{"formula": "tetragonal Mg4Zr5", "sg": "I4/mmm, tetragonal", "case": "(100)-oriented surface, 18.8 Å thick film", "xc": "r2SCAN", "surface energy [J/m²]": 1.58}
{"formula": "rhombohedral Zn2In2S5", "sg": "R3m, rhombohedral", "case": "freestanding sheet, N = 2 layers", "xc": "vdW-DF-cx", "cleavage energy [J/m²]": 0.93}
{"formula": "orthorhombic SnAl2O4", "sg": "Ama2, orthorhombic", "case": "neutral vacancy on the O sublattice (site 1 of 3), 42 atoms per supercell", "xc": "r²SCAN+D3(BJ)", "calculated widest gap near the Fermi level [eV]": 2.872, "calculated gap between filled and empty levels [eV]": 2.872}
{"formula": "VW4CN4", "sg": "P3m1", "case": "neutral W vacancy (site 4 of 4), 40-atom cell", "xc": "r2SCAN", "density of states within about 0.4 eV of the Fermi level [states/eV per atom]": 0.329}